Simulation summary

r2SCAN+rVV10 run on Mg/Si co-substituted wurtzite AlN with cation-site fractions of 8.33% Mg and 8.33% Si, (0001) film with ε_xx = ε_yy = +2% in the film plane, one Al₄₀Mg₄Si₄N₄₈ SQS supercell, all dipoles reversed together via the layered hexagonal structure (remark: this method missed its lab check; real films switch at far lower fields) finished: intrinsic switching field from the maximum slope of the energy path, forward = 29.4 MV/cm, theoretical intrinsic coercivity from the steepest slope of the polarization-reversal path, backward = 29.7 MV/cm
PBEsol run on polar orthorhombic (Pca21) ZrO2 with Er on 6.25% of the cation sites and compensating vacancies on 1.56% of the O sites, (111) film at +2% biaxial strain, one quasi-random Zr30Er2O63 cell, uniform polarization reversal through the tetragonal structure (remark: the same calculation in r2SCAN+rVV10 missed its lab check; real films switch at far lower fields) finished: intrinsic switching field from the maximum slope of the energy path, forward = 6.9 MV/cm, theoretical intrinsic coercivity from the steepest slope of the polarization-reversal path, backward = 4.2 MV/cm
r2SCAN+rVV10 run on Ca/Nb co-substituted wurtzite GaN with cation-site fractions of 33.3% Ca and 16.7% Nb, unstressed, one Ga₂₄Ca₁₆Nb₈N₄₈ SQS, uniform polarity inversion across the flat-layer hexagonal state (remark: this method missed its lab check; real films switch at far lower fields) finished: intrinsic switching field from the maximum slope of the energy path, forward = 14.2 MV/cm, theoretical intrinsic coercivity from the steepest slope of the polarization-reversal path, backward = 16.9 MV/cm
r²SCAN run on polar orthorhombic (Pca21) ZrO2 with Ca on 6.25% of the cation sites and compensating vacancies on 3.12% of the O sites, (111) film at 0% biaxial strain, one quasi-random Zr30Ca2O62 cell, uniform polarization reversal with oxygen crossing the cation planes, through Pbcm (remark: the same calculation in r2SCAN+rVV10 missed its lab check; the polar phase is strongly distorted; real films switch at far lower fields) finished: intrinsic switching field from the maximum slope of the energy path, forward = 15.2 MV/cm, theoretical intrinsic coercivity from the steepest slope of the polarization-reversal path, backward = 19.1 MV/cm
LDA run on wurtzite GaN with 4.17% of the anions replaced by P, Ga₄₈P₂N₄₆ cell at zero stress, uniform ferroelectric switching through the h-BN-like structure (remark: the same calculation in r2SCAN+rVV10 missed its lab check; real films switch at far lower fields) finished: intrinsic switching field from the maximum slope of the energy path, forward = 39.9 MV/cm, theoretical intrinsic coercivity from the steepest slope of the polarization-reversal path, backward = 39.8 MV/cm
PBEsol run on Mg/Ti co-substituted wurtzite AlN with cation-site fractions of 16.7% Mg and 16.7% Ti, (0001) film with ε_xx = ε_yy = -1% in the film plane, one Al₃₂Mg₈Ti₈N₄₈ SQS supercell, all dipoles reversed together via the layered hexagonal structure (remark: the same calculation in r2SCAN+rVV10 missed its lab check; real films switch at far lower fields) finished: intrinsic switching field from the maximum slope of the energy path, forward = 27.3 MV/cm, theoretical intrinsic coercivity from the steepest slope of the polarization-reversal path, backward = 26.5 MV/cm
PBEsol run on Sc-substituted polar orthorhombic HfO₂ with Sc on 6.25% of cation sites and 1.56% of the O sites vacant to compensate it, (111) film, +3% biaxial strain, Hf₃₀Sc₂O₆₃ SQS cell, homogeneous polarization switching via Pbcm with O crossing the cation planes (remark: the same calculation in r2SCAN+rVV10 missed its lab check; real films switch at far lower fields) finished: intrinsic switching field from the maximum slope of the energy path, forward = 19.4 MV/cm, theoretical intrinsic coercivity from the steepest slope of the polarization-reversal path, backward = 19.4 MV/cm
LDA run on polar orthorhombic (Pca21) HfO2 with La on 6.25% of the cation sites and Ta on 6.25% of the cation sites, (001) film at -2% biaxial strain, one quasi-random Hf28La2Ta2O64 cell, uniform polarization reversal with oxygen crossing the cation planes, through Pbcm (remark: the same calculation in r2SCAN+rVV10 missed its lab check; real films switch at far lower fields) finished: intrinsic switching field from the maximum slope of the energy path, forward = 19.2 MV/cm, theoretical intrinsic coercivity from the steepest slope of the polarization-reversal path, backward = 17.8 MV/cm
r²SCAN run on polar orthorhombic (Pca21) HfO2 with Y on 6.25% of the cation sites and compensating vacancies on 1.56% of the O sites, (111) film at +2% biaxial strain, one quasi-random Hf30Y2O63 cell, uniform polarization reversal through the tetragonal structure (remark: the same calculation in r2SCAN+rVV10 missed its lab check; the tetragonal structure is distorted; real films switch at far lower fields) finished: intrinsic switching field from the maximum slope of the energy path, forward = 13.7 MV/cm, theoretical intrinsic coercivity from the steepest slope of the polarization-reversal path, backward = 9.9 MV/cm
PBEsol run on ZrO₂:(Sc,V) in the polar Pca2₁ phase, on 9.38% and 9.38% of cation sites respectively, zero stress, single Zr₂₆Sc₃V₃O₆₄ SQS, homogeneous polarization switching via Pbcm, O ions crossing the cation planes (remark: the same calculation in r2SCAN+rVV10 missed its lab check; real films switch at far lower fields) finished: intrinsic switching field from the maximum slope of the energy path, forward = 12.8 MV/cm, theoretical intrinsic coercivity from the steepest slope of the polarization-reversal path, backward = 9.0 MV/cm
r2SCAN+rVV10 run on polar orthorhombic (Pca21) HfO2 with N on 3.12% of the anion sites and H on 3.12% of the anion sites, stress-free, Hf32O60N2H2 cell, uniform polarization reversal through the tetragonal structure (remark: this method missed its lab check; real films switch at far lower fields) finished: intrinsic switching field from the maximum slope of the energy path, forward = 18.5 MV/cm, theoretical intrinsic coercivity from the steepest slope of the polarization-reversal path, backward = 14.7 MV/cm
r2SCAN+rVV10 run on Sr-substituted polar orthorhombic Hf₀.₅Zr₀.₅O₂ with Sr on 3.12% of cation sites and 1.56% of the O sites vacant to compensate it, film orientation (111), biaxial strain +1%, one Zr₁₆Hf₁₅SrO₆₃ SQS, switching path: uniform, via tetragonal (remark: this method missed its lab check; real films switch at far lower fields) finished: intrinsic switching field from the maximum slope of the energy path, forward = 10.2 MV/cm, theoretical intrinsic coercivity from the steepest slope of the polarization-reversal path, backward = 7.2 MV/cm
r2SCAN+rVV10 run on Ca/Ge co-substituted wurtzite GaN with cation-site fractions of 12.5% Ca and 12.5% Ge, unstressed, one Ga₃₆Ca₆Ge₆N₄₈ SQS, uniform polarity inversion across the flat-layer hexagonal state (remark: this method missed its lab check; real films switch at far lower fields) finished: intrinsic switching field from the maximum slope of the energy path, forward = 39.8 MV/cm, theoretical intrinsic coercivity from the steepest slope of the polarization-reversal path, backward = 39.9 MV/cm
r2SCAN+rVV10 run on Sr-substituted polar orthorhombic Hf₀.₅Zr₀.₅O₂ with Sr on 6.25% of cation sites and 3.12% of the O sites vacant to compensate it, (001) film, 0% biaxial strain, Hf₁₅Zr₁₅Sr₂O₆₂ SQS cell, homogeneous polarization switching via Pbcm with O crossing the cation planes (remark: this method missed its lab check; real films switch at far lower fields) finished: intrinsic switching field from the maximum slope of the energy path, forward = 17.1 MV/cm, theoretical intrinsic coercivity from the steepest slope of the polarization-reversal path, backward = 17.4 MV/cm
r²SCAN run on polar orthorhombic (Pca21) HfO2 with Se on 1.56% of the anion sites, stress-free, Hf32O63Se cell, uniform polarization reversal through the tetragonal structure (remark: the same calculation in r2SCAN+rVV10 missed its lab check; the tetragonal structure is no minimum here, so the path may pass by others; real films switch at far lower fields) finished: intrinsic switching field from the maximum slope of the energy path, forward = 14.7 MV/cm, theoretical intrinsic coercivity from the steepest slope of the polarization-reversal path, backward = 14.8 MV/cm
r²SCAN run on wurtzite AlN with Mg on 16.7% of the cation sites and Hf on 16.7% of the cation sites, (0001) film at +1% biaxial strain, one quasi-random Al32Mg8Hf8N48 cell, uniform polarization reversal through the layered hexagonal structure (remark: the same calculation in r2SCAN+rVV10 missed its lab check; real films switch at far lower fields) finished: intrinsic switching field from the maximum slope of the energy path, forward = 20.5 MV/cm, theoretical intrinsic coercivity from the steepest slope of the polarization-reversal path, backward = 19.8 MV/cm
r2SCAN+rVV10 run on polar orthorhombic (Pca21) Hf0.5Zr0.5O2 with Be on 3.12% of the cation sites and compensating vacancies on 1.56% of the O sites, (001) film at 0% biaxial strain, one quasi-random Zr16Hf15BeO63 cell, uniform polarization reversal with oxygen crossing the cation planes, through Pbcm (remark: this method missed its lab check; real films switch at far lower fields) finished: intrinsic switching field from the maximum slope of the energy path, forward = 14.8 MV/cm, theoretical intrinsic coercivity from the steepest slope of the polarization-reversal path, backward = 14.7 MV/cm
LDA run on Mg-substituted polar orthorhombic Hf₀.₅Zr₀.₅O₂ with Mg on 6.25% of cation sites and 3.12% of the O sites vacant to compensate it, film orientation (001), biaxial strain +2%, one Hf₁₅Zr₁₅Mg₂O₆₂ SQS, switching path: uniform, via tetragonal (remark: the same calculation in r2SCAN+rVV10 missed its lab check; the tetragonal structure is distorted; real films switch at far lower fields) finished: intrinsic switching field from the maximum slope of the energy path, forward = 15.0 MV/cm, theoretical intrinsic coercivity from the steepest slope of the polarization-reversal path, backward = 12.4 MV/cm
PBEsol run on polar orthorhombic HfO₂ (S.G. 29, Pca21), 3.12% O site vacancies, uncompensated, (001) film strained -2% biaxially, Hf₃₂O₆₂ model cell, uniform switching in which each polar layer turns spacer and each spacer turns polar (remark: the same calculation in r2SCAN+rVV10 missed its lab check; real films switch at far lower fields) finished: intrinsic switching field from the maximum slope of the energy path, forward = 19.0 MV/cm, theoretical intrinsic coercivity from the steepest slope of the polarization-reversal path, backward = 15.8 MV/cm
PBEsol run on Ca/Sn co-substituted wurtzite GaN with cation-site fractions of 4.17% Ca and 4.17% Sn, unstressed, one Ga₄₄Ca₂Sn₂N₄₈ SQS, uniform polarity inversion across the flat-layer hexagonal state (remark: the same calculation in r2SCAN+rVV10 missed its lab check; real films switch at far lower fields) finished: intrinsic switching field from the maximum slope of the energy path, forward = 36.8 MV/cm, theoretical intrinsic coercivity from the steepest slope of the polarization-reversal path, backward = 36.8 MV/cm
PBEsol run on wurtzite AlN with Si on 6.25% of the cation sites and compensating vacancies on 2.08% of the cation sites, (0001) film at -1% biaxial strain, one quasi-random Al44Si3N48 cell, uniform polarization reversal through the layered hexagonal structure (remark: the same calculation in r2SCAN+rVV10 missed its lab check; real films switch at far lower fields) finished: intrinsic switching field from the maximum slope of the energy path, forward = 37.8 MV/cm, theoretical intrinsic coercivity from the steepest slope of the polarization-reversal path, backward = 37.9 MV/cm
r²SCAN run on HfO₂:(Sc,V) in the polar Pca2₁ phase, on 6.25% and 6.25% of cation sites respectively, zero stress, single Hf₂₈Sc₂V₂O₆₄ SQS, homogeneous polarization switching via Pbcm, O ions crossing the cation planes (remark: the same calculation in r2SCAN+rVV10 missed its lab check; real films switch at far lower fields) finished: intrinsic switching field from the maximum slope of the energy path, forward = 14.7 MV/cm, theoretical intrinsic coercivity from the steepest slope of the polarization-reversal path, backward = 14.0 MV/cm
PBEsol run on HfO₂:(Sr,Nb) in the polar Pca2₁ phase, on 3.12% and 6.25% of cation sites respectively, zero stress, single Hf₂₉Nb₂SrO₆₄ SQS, homogeneous polarization switching via Pbcm, O ions crossing the cation planes (remark: the same calculation in r2SCAN+rVV10 missed its lab check; real films switch at far lower fields) finished: intrinsic switching field from the maximum slope of the energy path, forward = 18.4 MV/cm, theoretical intrinsic coercivity from the steepest slope of the polarization-reversal path, backward = 19.5 MV/cm
LDA run on wurtzite AlN with 2.08% of the anions replaced by P, Al₄₈PN₄₇ cell at zero stress, uniform ferroelectric switching through the h-BN-like structure (remark: the same calculation in r2SCAN+rVV10 missed its lab check; real films switch at far lower fields) finished: intrinsic switching field from the maximum slope of the energy path, forward = 28.7 MV/cm, theoretical intrinsic coercivity from the steepest slope of the polarization-reversal path, backward = 28.7 MV/cm
r2SCAN+rVV10 run on Ca-substituted polar orthorhombic HfO₂ with Ca on 6.25% of cation sites and 3.12% of the O sites vacant to compensate it, film orientation (111), biaxial strain 0%, one Hf₃₀Ca₂O₆₂ SQS, switching path: uniform, via tetragonal (remark: this method missed its lab check; the tetragonal structure is distorted; real films switch at far lower fields) finished: intrinsic switching field from the maximum slope of the energy path, forward = 16.1 MV/cm, theoretical intrinsic coercivity from the steepest slope of the polarization-reversal path, backward = 10.8 MV/cm
r2SCAN+rVV10 run on Zn/Ti co-substituted wurtzite GaN with cation-site fractions of 8.33% Zn and 8.33% Ti, (0001) film with ε_xx = ε_yy = -2% in the film plane, one Ga₄₀Zn₄Ti₄N₄₈ SQS supercell, all dipoles reversed together via the layered hexagonal structure (remark: this method missed its lab check; real films switch at far lower fields) finished: intrinsic switching field from the maximum slope of the energy path, forward = 45.7 MV/cm, theoretical intrinsic coercivity from the steepest slope of the polarization-reversal path, backward = 44.7 MV/cm
LDA run on Y-substituted polar orthorhombic Hf₀.₂₅Zr₀.₇₅O₂ with Y on 6.25% of cation sites and 1.56% of the O sites vacant to compensate it, σ = 0, Zr₂₃Hf₇Y₂O₆₃ SQS (one configuration), homogeneous P reversal through P4_2/nmc (remark: the same calculation in r2SCAN+rVV10 missed its lab check; real films switch at far lower fields) finished: intrinsic switching field from the maximum slope of the energy path, forward = 7.9 MV/cm, theoretical intrinsic coercivity from the steepest slope of the polarization-reversal path, backward = 7.5 MV/cm
r2SCAN+rVV10 run on polar orthorhombic (Pca21) ZrO2 with Ga on 3.12% of the cation sites and V on 3.12% of the cation sites, stress-free, one quasi-random Zr30GaVO64 cell, uniform polarization reversal with oxygen crossing the cation planes, through Pbcm (remark: this method missed its lab check; real films switch at far lower fields) finished: intrinsic switching field from the maximum slope of the energy path, forward = 11.8 MV/cm, theoretical intrinsic coercivity from the steepest slope of the polarization-reversal path, backward = 12.2 MV/cm
PBEsol run on ZrO₂:(Sr,Ta) in the polar Pca2₁ phase, on 3.12% and 6.25% of cation sites respectively, σ = 0, Zr₂₉Ta₂SrO₆₄ SQS (one configuration), homogeneous P reversal through P4_2/nmc (remark: the same calculation in r2SCAN+rVV10 missed its lab check; real films switch at far lower fields) finished: intrinsic switching field from the maximum slope of the energy path, forward = 11.5 MV/cm, theoretical intrinsic coercivity from the steepest slope of the polarization-reversal path, backward = 10.8 MV/cm
r2SCAN+rVV10 run on ZrO₂:(Sr,Mo) in the polar Pca2₁ phase, on 6.25% and 6.25% of cation sites respectively, σ = 0, Zr₂₈Sr₂Mo₂O₆₄ SQS (one configuration), homogeneous P reversal through P4_2/nmc (remark: this method missed its lab check; the path passes a structure below both polar states; probably an upper bound; real films switch at far lower fields) finished: intrinsic switching field from the maximum slope of the energy path, forward = 8.9 MV/cm, theoretical intrinsic coercivity from the steepest slope of the polarization-reversal path, backward = 9.6 MV/cm
r²SCAN run on Er-substituted polar orthorhombic Hf₀.₅Zr₀.₅O₂ with Er on 6.25% of cation sites and 1.56% of the O sites vacant to compensate it, film orientation (001), biaxial strain -2%, one Hf₁₅Zr₁₅Er₂O₆₃ SQS, switching path: uniform, via tetragonal (remark: the same calculation in r2SCAN+rVV10 missed its lab check; real films switch at far lower fields) finished: intrinsic switching field from the maximum slope of the energy path, forward = 10.7 MV/cm, theoretical intrinsic coercivity from the steepest slope of the polarization-reversal path, backward = 8.0 MV/cm
LDA run on Ca/Ti co-substituted wurtzite AlN with cation-site fractions of 16.7% Ca and 16.7% Ti, (0001) film with ε_xx = ε_yy = -2% in the film plane, one Al₃₂Ca₈Ti₈N₄₈ SQS supercell, all dipoles reversed together via the layered hexagonal structure (remark: the same calculation in r2SCAN+rVV10 missed its lab check; real films switch at far lower fields) finished: intrinsic switching field from the maximum slope of the energy path, forward = 39.7 MV/cm, theoretical intrinsic coercivity from the steepest slope of the polarization-reversal path, backward = 38.0 MV/cm